Calculated properties

bare TiN(100) versus amorphous Si3N4 with 4.3 NH2 and 4.3 NH per nm², initial uptake of bis(N,N'-diisopropylacetamidinato)manganese with no inhibitor, precursor at 10 Pa by transition-state theory on r²SCAN+rVV10 (no better than guessing on published processes) (remark: this method missed its lab check on sticking probabilities; first steps on ideal surfaces, not a film's selectivity; one patch of a glass that a learned potential made; the slab has a lower form; this approach missed its lab check on selectivity; uptake on Si3N4 may be too high; uptake on TiN(100) may be too high) -> log10 of the uptake rate on TiN(100) over that on Si3N4 at 150 °C 1.3, log10 of the uptake rate on TiN(100) over that on Si3N4 at 250 °C 1.3